TaFeRuAl in F-43m
functional: r2SCAN
modulus of rigidity (G): 149 GPa
Young's modulus: 372 GPa

AlCuS<sub>4</sub>Zn<sub>2</sub> in I-42m, tetragonal
functional: r2SCAN
modulus of rigidity (G): 37 GPa
Young's modulus: 96 GPa

AsGa in P4<sub>2</sub>/mnm, tetragonal
functional: r2SCAN
modulus of rigidity (G): 30 GPa
Young's modulus: 78 GPa
expt.: AsGa (F-43m): shear modulus 46.6 GPa, Young's modulus 116 GPa

CuTe<sub>4</sub>Y<sub>5</sub> in I4/m, tetragonal
functional: r2SCAN+rVV10
modulus of rigidity (G): 36 GPa
Young's modulus: 90 GPa